Computed values

- W on Ru's site in amorphous Ru50Zr50, mean over sites: DFT-r2SCAN (remark: this method missed its lab check; a learned potential made the glass; some hops differ from the host atom's; sites were chosen for an easy hop of the host's atom) activation energy of the vacancy hop relative to Ru's own (barrier difference less binding) 0.70 eV
- the reaction Al(CH3CH(CH2)CH3)(Cp)* → Al(Cp)* + CH3CH(CH2)CH3* on Al/Ni-terminated NiAl(110): optB88-vdW//rev-vdW-DF2 (remark: this method puts whole depositions too far uphill) reaction energy (each species adsorbed separately) 0.03 eV
- Ta(CH$_3$O)$_2$(NH$_3$)* decomposition to Ta(CH$_3$O)$_2$* and NH$_3$* over the N-terminated (10$\bar{1}$1) facet of epsilon-TaN: rev-vdW-DF2 (remark: this method puts whole depositions too far uphill) reaction energy (each species adsorbed separately) -0.63 eV
- reaction TiF4* + SiH3* → TiF3* + SiH3F* on Si-terminated C49-TiSi2(021) (axes a < c < b): harmonic transition-state theory on optB88-vdW//rev-vdW-DF2 (remark: the same calculation in rev-vdW-DF2 missed its lab check on barriers; the surface itself rearranges; only an estimate, as no saddle converged; further bonds break past the saddle) log10 of the backward rate constant in s⁻¹ (300 °C, per site at unit coverages) 6.8